{"formula": "a-La2O3-coated a-SiO2", "case": "O atom (bonded to 2 Si at 1.64 to 1.66 Å and 1 La at 2.78 Å; 0.5 Å into the amorphous SiO2 from the interface) in a stack", "xc": "DFT-HSE06", "remark": "one small model of the interface", "intrinsic-atomic-orbital (IAO) charge of O (ground state) [e]": -0.90}
{"formula": "bixbyite In2O3(001) capped with amorphous Al2O3", "case": "O atom (bonded to 1 H at 0.96 Å and 2 Al at 1.81 to 1.87 Å; bonded to the added H; 3.6 Å into the amorphous Al2O3 from the interface) at interstitial H (charge +1; 4.2 Å into the amorphous Al2O3 from the interface) in a stack", "xc": "DFT-HSE06", "remark": "one small model of the interface; includes a wider rearrangement of the stack", "intrinsic-atomic-orbital (IAO) charge of O (ground state) [e]": -0.76}
{"formula": "a-Al2O3-coated a-In3GaZn2O8", "case": "O atom (bonded to 1 Zn at 1.89 Å and 2 In at 2.02 to 2.03 Å; 7.1 Å into the amorphous In3GaZn2O8 from the interface) in a stack", "xc": "DFT-HSE06", "remark": "one small model of the interface", "intrinsic-atomic-orbital (IAO) charge of O (ground state) [e]": -1.01}
{"formula": "Al2O3/cation-terminated In0.5Ga0.5As(001)", "case": "O atom (bonded to 2 Al at 1.75 Å and 1 In at 2.15 Å; 1.3 Å into the amorphous Al2O3 from the interface) in a stack", "xc": "DFT-HSE06", "remark": "one small model of the interface; the alloy is an ordered stand-in", "intrinsic-atomic-orbital (IAO) charge of O (ground state) [e]": -0.90}